We ran r2SCAN meta-GGA on the potassium indium titanium chloride KIn2TiCl6 (R3) (-2% uniaxial strain along [1-100]) and found that its net magnetization is 0.10 Bohr magnetons per atom.